First-principles data

NH₂/NH-terminated β-Si₃N₄(0001) (6.0 NH₂ nm⁻², 6.0 NH nm⁻²), reaction N-H* + Ti(OiPr)4 → N-Ti(OiPr)3* + iPrOH (first ligand exchange), 1.50 nm² slab cell; r²SCAN+rVV10; transition-state Bader charge of the reacting H atom 0.56 e; transition-state Bader charge of the reacting Ti atom 2.26 e; transition-state Bader charge of the reacting O atom -1.21 e